Formula	Case	Functional	Remark	Result
CHCN on Ni(111)	-	rev-vdW-DF2	-	shortest C–Ni bond length between adsorbate and surface 1.93 Å; shortest N–Ni bond length between adsorbate and surface 1.96 Å; C–H bond length in the adsorbate 1.10 Å; length of the C–C bond in the adsorbed state 1.40 Å; C–N bond length in the adsorbate 1.27 Å
HCOOH adsorbed at the bare (110) facet of NiAl	non-dissociative adsorption, θ = 1.08 nm⁻²	r²SCAN+rVV10	-	shortest bond from adsorbate C to surface Ni 1.96 Å; shortest bond from adsorbate O to surface Al 1.80 Å; largest change in C–O bond distance upon adsorption 0.227 Å; largest change in C–H bond distance upon adsorption -0.006 Å; largest change in O–H bond distance upon adsorption 0.002 Å
SiC* on the Ni-terminated δ-Ni$_2$Si(100) surface (axes b < a < c)	-	rev-vdW-DF2	the surface itself rearranges	shortest C–Ni bond length between adsorbate and surface 1.86 Å; shortest C–Si bond length between adsorbate and surface 2.07 Å; shortest Si–Ni bond length between adsorbate and surface 2.40 Å; shortest silicon-silicon bond from adsorbate to surface 2.49 Å; C–Si bond length in the adsorbate 1.93 Å